compound	symmetry	system	theory	result
TiSiO4	F-43m	(100) surface, ending in half a plane of O over Si and, on the other side, ending in half a plane of O over Ti	r²SCAN	averaged surface energy E_surf 0.46 J m-2; empty surface state depth below E_C 0.73 eV; mean surface stress (f_xx + f_yy)/2 (tension positive) 1.9 N/m
monoclinic aluminum tantalate	C2/m, #12	neutral missing O atom, under O-rich conditions, 4i site with fractional coordinates 0.36, 0, 0.3	r²SCAN	ΔE_f 6.44 eV